Computed values

Task: estimate the MACE-MPA-0 (machine-learned potential) result for ZrNbMoRu (#216).
Answer: lowest zone-center optical phonon frequency (negative if imaginary) 163.0 cm-1

Task: estimate the rVV10 result for Ti3S2Se4 (#156) (in the unit cell of Zr3S2Se4).
Answer: lowest zone-center optical phonon frequency (negative if imaginary) -74.85 cm-1

Q: What does r²SCAN give for SrSc2O4 (strontium scandate) (#40)?
A: The lowest zone-center optical phonon frequency (negative if imaginary) is -54.06 cm-1, the ⟨ε_∞⟩ is 3.264 and the polarization-averaged long-wavelength refractive index is 1.807.

Q: What does r²SCAN give for ordered MgIn0.5Al1.5O4 (#166)?
A: The lowest zone-center optical phonon frequency (negative if imaginary) is 150.1 cm-1, the mean phonon thermal conductivity κ_ph at a temperature of 300 K is 22.11 W/mK, the κ_L (⊥ c, 300 K) is 19.10 W/mK, the phonon thermal conductivity along the c-axis at 300 K is 28.13 W/mK and the isotropic average of the lattice thermal conductivity tensor at 300 K in the absence of isotopic disorder is 22.29 W/mK.

Task: estimate the PET-OMat-S+D3(BJ) (machine-learned potential) result for Ba2SrV2O8 (#166).
Answer: lowest zone-center optical phonon frequency (negative if imaginary) -35.41 cm-1

Task: estimate the PET-MAD-S 1.6 (machine-learned potential) result for Ir5Pt3 (#123) (under an applied pressure of 7.5 GPa).
Answer: lowest zone-center optical phonon frequency (negative if imaginary) 53.92 cm-1

Task: estimate the r²SCAN result for ordered In0.25Ga0.5Al0.25P (#12).
Answer: lowest zone-center optical phonon frequency (negative if imaginary) 53.88 cm-1

Q: What does r²SCAN give for ordered ZnS0.5Se0.5 (#122) ((110) in-plane biaxial strain of +1%, no out-of-plane cell relaxation)?
A: The lowest zone-center optical phonon frequency (negative if imaginary) is 80.74 cm-1.

Task: estimate the r²SCAN result for SnSi4Ge2C (Cm) (-3% biaxial strain in the (001) plane) (remark: doubtful).
Answer: lowest zone-center optical phonon frequency (negative if imaginary) 56.91 cm-1

Q: What does PET-OMAD-S+D3(BJ) (machine-learned potential) give for Sn3S2Se4 (P-3m1) (+3% biaxial strain in the (0001) plane) (remark: doubtful: it relaxed to a cell whose proportions differ from the given one's by over 8%)?
A: The lowest zone-center optical phonon frequency (negative if imaginary) is 35.36 cm-1.

Task: estimate the HISS result for Ti2CoAl3 (#123) (in the unit cell of Mn2CoAl3).
Answer: lowest zone-center optical phonon frequency (negative if imaginary) 152.0 cm-1

Task: estimate the r²SCAN result for Cs2MoOF5 (#107) ((001) in-plane biaxial strain of -1.2%).
Answer: lowest zone-center optical phonon frequency (negative if imaginary) 60.06 cm-1

Task: estimate the SevenNet-l3i5 (machine-learned potential) result for Ba2CaSe3 (#164).
Answer: lowest zone-center optical phonon frequency (negative if imaginary) 54.15 cm-1

Q: What does GGA-PBEsol give for WAs2 (C2/m) (+1% biaxial strain in the (001) plane, other dimensions held)?
A: The lowest zone-center optical phonon frequency (negative if imaginary) is 114.7 cm-1.

Task: estimate the GGA-PBEsol result for La2PdIrGa4 (#38).
Answer: lowest zone-center optical phonon frequency (negative if imaginary) 57.92 cm-1

Task: estimate the GGA-PBEsol result for Cd3ZnO4 (Cmmm).
Answer: lowest zone-center optical phonon frequency (negative if imaginary) 38.72 cm-1

Q: What does SevenNet-0 (machine-learned potential) give for W2CoIr3 (R-3m) (on the lattice of Nb2CoIr3)?
A: The lowest zone-center optical phonon frequency (negative if imaginary) is -78.83 cm-1.

Task: estimate the PET-OMAD-S (machine-learned potential) result for Mn (elemental manganese) (#166).
Answer: lowest zone-center optical phonon frequency (negative if imaginary) 127.1 cm-1

Task: estimate the GGA-PBEsol result for PdAuIn2 (P-3m1).
Answer: lowest zone-center optical phonon frequency (negative if imaginary) 93.86 cm-1, phonon-limited basal-plane resistivity at 300 K 6.528 micro-ohm cm, phonon contribution to the c-axis resistivity at 300 K 15.46 micro-ohm cm, EPC constant λ 0.471 and electron mean free path (EMFP) at 300 K 13.21 nm

Q: What does r²SCAN give for ordered Mg0.5Hg0.5S (#122)?
A: The lowest zone-center optical phonon frequency (negative if imaginary) is 34.57 cm-1, the mean phonon thermal conductivity κ_ph at a temperature of 300 K is 1.327 W/mK, the κ_L (⊥ c, 300 K) is 1.332 W/mK and the isotropic average of the lattice thermal conductivity tensor at 300 K in the absence of isotopic disorder is 1.349 W/mK.

Q: What does GGA-PBEsol give for HgMoN2 (#186)?
A: The lowest zone-center optical phonon frequency (negative if imaginary) is -41.95 cm-1.

Q: What does optB88-vdW give for SrRuRhAs2 (#119)?
A: The lowest zone-center optical phonon frequency (negative if imaginary) is 92.67 cm-1.

Task: estimate the GGA-PBEsol result for Sn3Si3N8 (R-3m).
Answer: lowest zone-center optical phonon frequency (negative if imaginary) 164.1 cm-1, ⟨ε_∞⟩ 6.993 and polarization-averaged long-wavelength refractive index 2.644

Q: What does HSEsol give for ordered Ta0.5Nb0.5 (#11)?
A: The lowest zone-center optical phonon frequency (negative if imaginary) is 79.74 cm-1.

Task: estimate the HSE06 result for Ti2NbAl3 (#65).
Answer: lowest zone-center optical phonon frequency (negative if imaginary) 219.6 cm-1

Q: What does r²SCAN give for YNiB2 (#38) (in the unit cell of YNiC2)?
A: The lowest zone-center optical phonon frequency (negative if imaginary) is 167.2 cm-1.

Q: What does EAM (force field) give for PtPd2 (#164) ((0001) in-plane biaxial strain of +1%)?
A: The lowest zone-center optical phonon frequency (negative if imaginary) is 71.58 cm-1.

Q: What does r²SCAN give for SrPdPt2O6 (#65) ((100) in-plane biaxial strain of +1.5%)?
A: The lowest zone-center optical phonon frequency (negative if imaginary) is 109.0 cm-1.

Task: estimate the HSE06 result for TaNb2Mo5 (#139).
Answer: lowest zone-center optical phonon frequency (negative if imaginary) 126.4 cm-1

Q: What does GGA-PBEsol give for InGa4AlSb6 (#156) (ε_[11-20] = -3%, uniaxial)?
A: The lowest zone-center optical phonon frequency (negative if imaginary) is 25.52 cm-1.

Task: estimate the r²SCAN result for SrGaN (#129).
Answer: lowest zone-center optical phonon frequency (negative if imaginary) 56.00 cm-1

Task: estimate the GGA-PBEsol result for Mo2Ru3Ni (P3m1) (+0.75% shear strain between [11-20] and [1-100]).
Answer: lowest zone-center optical phonon frequency (negative if imaginary) 66.81 cm-1